Simulation summary

Q: What does r²SCAN give for Si2BAs (I-42d)?
A: The splitting of the top two valence bands is 0.00 eV.

Q: What does r²SCAN give for NaLiPtF6 (P-31c)?
A: The splitting of the top two valence bands is 0.00 eV.

Q: What does r²SCAN+rVV10 give for PbH2F6 (C2/c)?
A: The splitting of the top two valence bands is 0.00 eV.

Q: What does r²SCAN give for aragonite-type praseodymium borate?
A: The splitting of the top two valence bands is 0.00 eV.